- rutile (TiO₂), Mn incorporated on the Ti sublattice (Mn_Ti), charge -2, spin 5/2, about D2h symmetry, nucleus: Ti with 6 O at 1.87 to 1.99 Å, 3.56 Å from the atom with the most spin, mean of 4 alike: PBEsol on HSE06 geometries (remark: not checked against measurements) nuclear quadrupole coupling constant C_Q of ⁴⁷Ti -24.3 MHz